Calculated properties

formula; symmetry; functional; net spin moment [μB/atom]
Zr4TcOs3; Im-3m; r²SCAN; 0.00